First-principles data

formula & case & theory & remark & result \\
\hline
cubic SiC (3C, F-43m) with 3.12% of the carbon atoms replaced by bismuth (1.5×10²¹ cm⁻³) & periodic dopants in the neutral charge state, lattice vectors of the r2SCAN-relaxed undoped host, spin-orbit effects omitted & LAK on r²SCAN geometries & the same calculation in HSE06 missed its lab check & calculated change in the band gap (undoped host with as many electrons in jellium) -0.051 eV; optical effective mass (undoped host with as many electrons in jellium) 0.377 m_e; unscreened plasma energy (undoped host with as many electrons in jellium) 2.35 eV \\
In2O3 (Ia-3) with W on 3.12% of the In sites (9.5×10²⁰ cm⁻³) & periodic array of neutral dopants, site beside 6 O, at the undoped r2SCAN lattice, site symmetry 2, no spin-orbit coupling & LAK on r²SCAN geometries & the same calculation in HSE06 missed its lab check; another form is close in energy, and other methods may prefer it & calculated change in the band gap (undoped host with as many electrons in jellium) -0.006 eV; rise of the absorption edge (undoped host with as many electrons in jellium) 1.180 eV; optical effective mass (undoped host with as many electrons in jellium) 0.392 m_e; unscreened plasma energy (undoped host with as many electrons in jellium) 1.83 eV \\
monoclinic β polymorph of Ga2O3 (C2/m) with Ga-site Hf doping (site fraction 4.17%, dopant density 1.6×10²¹/cm³) & neutral dopant in a periodic supercell, site coordinated by 6 O, undoped r2SCAN lattice parameters, Cs site symmetry, without SOC & LAK on r²SCAN geometries & the same calculation in HSE06 missed its lab check & calculated change in the band gap (undoped host with as many electrons in jellium) -0.009 eV; rise of the absorption edge (undoped host with as many electrons in jellium) 1.345 eV; optical effective mass (undoped host with as many electrons in jellium) 0.482 m_e; unscreened plasma energy (undoped host with as many electrons in jellium) 2.13 eV \\
Al-substituted Si3Ge (P-4m2, 4.17% of the Si sublattice, dopant concentration 1.5×10²¹ cm⁻³) & ordered alloy, periodic array of neutral dopants, site beside 2 Si and 2 Ge, at the undoped r2SCAN lattice, site symmetry mm2, no spin-orbit coupling & HSE06 on r²SCAN geometries & this method missed its lab check; another form is close in energy, and other methods may prefer it & calculated change in the band gap (undoped host with as many holes in jellium) -0.002 eV; optical effective mass (undoped host with as many holes in jellium) 0.374 m_e; unscreened plasma energy (undoped host with as many holes in jellium) 2.36 eV \\